DFT results

Within transition-state theory on r2SCAN+rVV10, the reaction [C4H10O3P]* + Ru(chd)(CO)3 → [C4H10O3P]Ru(chd)(CO)2* + CO (Ru(chd)(CO)3 = tricarbonyl(1,3-cyclohexadiene)ruthenium) at a full inhibitor layer of butylphosphonic acid (bound by BuPO3H2 + OH* → PC4H10O3* + H2O; 0.7 per nm²) on methylated amorphous SiO2 with 2.8 Si-CH3/nm² and 1.4 OH/nm² (model of SiOCH) (1.45 nm² cell, gas at 10 Pa) (remark: not checked against measurements; an unconfirmed saddle; one patch of a glass that a learned potential made; the slab may have a lower form; with estimated vibrations) is found to have a log10(net TOF / s⁻¹) at 150 °C, without competing reactions of -25.8, a log10(net TOF / s⁻¹) at 250 °C, without competing reactions of -21.4 and a log10(net TOF / s⁻¹) at 350 °C, without competing reactions of -18.4.